Crystal, System, Theory, Remark, Result
"fluorine-terminated anatase TiO2(101) (5.2 terminal F/nm², 5.2 bridging F/nm²)", "Cl atom (in Cl2MoO2; bonded to Mo; one of 2 alike) of reacted MoO2Cl2 (turned into Cl2FMoO2 (with F from the slab, on F and Ti)), surface coverage 0.86 nm⁻²", r²SCAN ΔSCF on r²SCAN+rVV10 geometries, "its lab check passed, but had no case like this; other products may be lower", "EB(Cl 2p3/2) (adsorbate-free surface E_vac = 0, calibrated to one experimental line) 205.46 eV"
"bare, unpassivated amorphous HfO2", "Cl atom (in Cl3Hf; bonded to Hf, and to Hf of the surface) of reacted HfCl4 (split into Cl3Hf (on Hf and O) and Cl (on Hf)), surface coverage 0.84 nm⁻²", r²SCAN ΔSCF on r²SCAN+rVV10 geometries, "its lab check passed, but had no case like this; one small patch, and a learned potential made the glass; other products may be lower", "EB(Cl 2p3/2) (adsorbate-free surface E_vac = 0, calibrated to one experimental line) 205.02 eV"
AlN(0001) with 3/4 ML of F (1 ML = one per top-layer Al atom), "Cl atom (bonded to Al, and to Al of the surface; Cl-Al 2.39 Å, Cl-surface Al 2.24 Å) of intact adsorbed AlCl3, surface coverage 1.00 nm⁻²", r²SCAN ΔSCF on r²SCAN+rVV10 geometries, "its lab check passed, but had no case like this; the slab has an unscreened polarization field; partly dissociated, with a bond stretched by over 18%; the slab's own field lowers the top's lines by roughly 0.55 eV against the substrate's; at best metastable, as a reacted form is lower; a bond of the surface opens", "EB(Cl 2p3/2) (adsorbate-free surface E_vac = 0, calibrated to one experimental line) 205.69 eV"
pristine Si0.5Ge0.5(100) with buckled dimers in a p(2×2) arrangement, "Cl atom (in Cl3Ti; bonded to Ti) of reacted TiCl4 (split into Cl3Ti (on Ge and Si) and Cl (on Si)), surface coverage 0.82 nm⁻²", HSE06 ΔSCF on r²SCAN+rVV10 geometries, "its lab check passed, but had no case like this; one random arrangement of the alloy; other products may be lower; less sure, as electrons probably drifted into a level that the hole pulls down", "EB(Cl 2p3/2) (adsorbate-free surface E_vac = 0, calibrated to one experimental line) 203.57 eV"
amorphous InGaZnO4 with an amorphous Al2O3 overlayer, added Cl atom (bonded to 1 Zn at 2.36 Å and 1 Al at 2.49 Å with an angle of 141°; 0.5 Å into the amorphous InGaZnO4 from the interface) at an O vacancy with added 2 Cl (charge +2; 1.2 Å into the amorphous InGaZnO4 from the interface) in a stack, r²SCAN ΔSCF on HSE06 geometries, atoms' shifts narrowly missed their lab check; one small model of the interface; includes a wider rearrangement of the stack, "XPS binding energy of Cl 2p3/2 from the valence-band edge of amorphous InGaZnO4, with single-line calibration to experiment 197.27 eV"
bare (111)-oriented palladium surface, "Cl atom (in Cl4W; bonded to W) of the adsorbed product of the step WCl5 → WCl4* + Cl*, surface coverage 0.95 nm⁻²", PBEsol ΔSCF on r²SCAN+rVV10 geometries, "its lab check passed, but had no case like this; the product may have lower forms", "Cl 2p3/2 BE (vs. EF, one-point calibration to experiment) 198.15 eV"
"clean (010)-oriented NiSi surface (Pnma convention, b shorter than a and c)", "Cl atom (bonded to Si, and to Ni of the surface) of intact adsorbed SiCl2, surface coverage 0.89 nm⁻²", r²SCAN ΔSCF on r²SCAN+rVV10 geometries, "its lab check passed, but had no case like this; the thin slab distorts; the surface is metastable, as it has a lower form; at best metastable, as a reacted form is lower", "Cl 2p3/2 BE (vs. EF, one-point calibration to experiment) 199.23 eV"
(0001)-oriented hexagonal La2O3 with a hydroxylated surface carrying 10.0 OH sites per nm², "Cl atom (in Cl5Si2; bonded to Si) of the adsorbed product of the step O-H* + Si2Cl6 → O-Si(SiCl3)Cl2* + HCl (SiCl3 = trichlorosilyl), surface coverage 0.83 nm⁻²", r²SCAN ΔSCF on r²SCAN+rVV10 geometries, "its lab check passed, but had no case like this; one of several forms of this termination; the surface is metastable, as it has a lower form; the product may have lower forms; a little less sure, as it converged slowly", "EB(Cl 2p3/2) (adsorbate-free surface E_vac = 0, calibrated to one experimental line) 201.88 eV"
bare (111)-oriented aluminum surface, "Cl atom (bonded to Ta, and to Al of the surface; Cl-Ta 2.46 Å, Cl-surface Al 2.59 Å) of intact adsorbed TaCl5, surface coverage 0.91 nm⁻²", RPBE ΔSCF on r²SCAN+rVV10 geometries, "its lab check passed, but had no case like this", "Cl 2p3/2 BE (vs. EF, one-point calibration to experiment) 198.43 eV"